First-principles data

| Compound | Theory | Remark | Result |
|---|---|---|---|
| film of VRh<sub>3</sub>(100) (Pm-3m) on SmRh(100) (Pm-3m) | r2SCAN+rVV10 | - | interface separation energy 4.51 J m-2; minimum atom–atom distance between film and substrate 2.36 angstrom; Φ(film) − Φ(substrate) 0.79 eV |
| film of Hf<sub>3</sub>AlN(001) (Cmcm) on PtSn(10-10) (P6<sub>3</sub>/mmc) | r2SCAN+rVV10 | - | interface separation energy 2.68 J m-2; minimum atom–atom distance between film and substrate 2.79 angstrom; Φ(film) − Φ(substrate) -0.85 eV |
| film of HfMo<sub>2</sub>(111) (Fd-3m) on HfO<sub>2</sub>(111) (Fm-3m) | r2SCAN+rVV10 | this method failed a lab check: work of separation | interface separation energy 2.20 J m-2 |
| P4/mmm NbIr(101) on R-3 NaBiO3(0001) | r2SCAN+rVV10 | this method failed a lab check: work of separation | interface separation energy 4.97 J m-2 |
| I-42d ZnSnAs2(100) on Fm-3m SnF3(100) | r2SCAN+rVV10 | - | interface separation energy 0.39 J m-2; minimum atom–atom distance between film and substrate 2.00 angstrom; dipole-induced potential shift at the interface -0.62 eV |
| film of Pd<sub>3</sub>Sn(110) (Pm-3m) on ZnSnAs<sub>2</sub>(110) (I-42d) | r2SCAN+rVV10 | this method failed a lab check: work of separation | interface separation energy 2.41 J m-2 |
| P4/mmm CoPt(001) on I-42m Cu2CdSnTe4(001) | r2SCAN+rVV10 | this method failed a lab check: work of separation | interface separation energy 1.99 J m-2 |
| film of IrO<sub>2</sub>(101) (P4<sub>2</sub>/mnm) on ZrO<sub>2</sub>(110) (P2<sub>1</sub>/c) | r2SCAN+rVV10 | this method failed a lab check: work of separation | interface separation energy 1.61 J m-2 |
| Os(0001)–TiO2-terminated cubic perovskite-type BaTiO<sub>3</sub>(001) interface | r2SCAN+rVV10 | this method failed a lab check: a work of adhesion's change between two substrates | work of interfacial separation per unit area 2.03 J m-2; effective work of adhesion min(W<sub>sep</sub>, 2γ_metal) 2.03 J m-2; Young–Dupré contact angle 116 ° |
| Pnma MoO3(100) on F-43m GaSb(110) | r2SCAN+rVV10 | - | interface separation energy 0.62 J m-2; minimum atom–atom distance between film and substrate 1.84 angstrom; dipole-induced potential shift at the interface 2.84 eV |
| P63/mcm Hf5Si3(0001) on P4/nmm LaOF(101) | r2SCAN+rVV10 | this method failed a lab check: work of separation | interface separation energy 1.48 J m-2 |
| film of TiTe<sub>2</sub>(0001) (P-3m1) on Hf<sub>2</sub>Te(100) (C2/m) | r2SCAN+rVV10 | - | interface separation energy 0.98 J m-2; minimum atom–atom distance between film and substrate 2.95 angstrom; Φ(film) − Φ(substrate) 0.92 eV |
| Fm-3m CaTe(100) on I-42m Cu2HgSiTe4(001) | r2SCAN+rVV10 | - | interface separation energy 0.62 J m-2; minimum atom–atom distance between film and substrate 2.77 angstrom; dipole-induced potential shift at the interface -0.60 eV |
| film of YGa<sub>2</sub>(0001) (P6/mmm) on C(0001) (P6<sub>3</sub>/mmc) | r2SCAN+rVV10 | - | interface separation energy 1.93 J m-2; minimum atom–atom distance between film and substrate 2.65 angstrom; Φ(film) − Φ(substrate) -0.85 eV |
| film of IrGe<sub>4</sub>(10-10) (P3<sub>1</sub>21) on Ag<sub>2</sub>ZnSiS<sub>4</sub>(010) (Pc) | r2SCAN+rVV10 | this method failed a lab check: work of separation | interface separation energy 0.94 J m-2 |
| film of CaF<sub>2</sub>(110) (Fm-3m) on ZnSnP<sub>2</sub>(110) (I-42d) | r2SCAN+rVV10 | - | interface separation energy 0.79 J m-2; minimum atom–atom distance between film and substrate 2.13 angstrom; dipole-induced potential shift at the interface -1.97 eV |
| film of NdSe(100) (Fm-3m) on Mg<sub>2</sub>NF(001) (I4<sub>1</sub>/amd) | r2SCAN+rVV10 | this method failed a lab check: work of separation | interface separation energy 1.30 J m-2 |
| Cu<sub>3</sub>Au(111)–CuAl2-type Ta<sub>2</sub>Si(101) interface | r2SCAN+rVV10 | - | work of interfacial separation per unit area 3.63 J m-2; effective work of adhesion min(W<sub>sep</sub>, 2γ_metal) 3.26 J m-2; Young–Dupré contact angle 0 °; interfacial distance 1.84 angstrom |
| I41/amd Sn(110) on Pnma SrCaGe(001) | r2SCAN+rVV10 | this method failed a lab check: work of separation | interface separation energy 1.51 J m-2 |
| Fm-3m TaN(100) on P-3m1 BaMg2Sb2(10-11) | r2SCAN+rVV10 | this method failed a lab check: work of separation | interface separation energy 0.91 J m-2 |
| Bi(0001) on KBr(001) (rock salt structure) | r2SCAN+rVV10 | this method failed a lab check: a work of adhesion's change between two substrates | work of interfacial separation per unit area 0.19 J m-2; effective work of adhesion min(W<sub>sep</sub>, 2γ_metal) 0.19 J m-2; Young–Dupré contact angle 113 ° |
| film of Sc<sub>3</sub>InN(110) (Pm-3m) on YPt<sub>2</sub>(110) (Fd-3m) | r2SCAN+rVV10 | - | interface separation energy 3.07 J m-2; minimum atom–atom distance between film and substrate 2.61 angstrom; Φ(film) − Φ(substrate) -1.51 eV |
| Pm-3m RuAl(110) on P21/m ZrS3(001) | r2SCAN+rVV10 | this method failed a lab check: work of separation | interface separation energy 1.81 J m-2 |
| film of Ti<sub>5</sub>Si<sub>3</sub>(10-10) (P6<sub>3</sub>/mcm) on ZrSi(001) (Cmcm) | r2SCAN+rVV10 | - | interface separation energy 3.28 J m-2; minimum atom–atom distance between film and substrate 2.44 angstrom; Φ(film) − Φ(substrate) 0.19 eV |